Simulation summary

Calculations on the initial uptake of tetrakis(dimethylamido)molybdenum with no inhibitor on W(110) (bare) against a-Si₃N₄ terminated by NH₂ at 4.3 per nm² and NH at 4.3 per nm² (precursor partial pressure 10 Pa) with transition-state theory on rev-vdW-DF2//r²SCAN+rVV10 (no better than guessing on published processes) (remark: this method missed its lab check on sticking probabilities; first steps on ideal surfaces, not a film's selectivity; one patch of a glass that a learned potential made; the reference surface relaxed to a lower form; the slab has a lower form; this approach missed its lab check on selectivity; uptake on W(110) may be too high) yield a log10 of the uptake rate on W(110) over that on Si3N4 (150 °C) of 7.3, a log10 of the uptake rate on W(110) over that on Si3N4 (250 °C) of 7.2 and a log10 of the uptake rate on W(110) over that on Si3N4 (350 °C) of 7.1.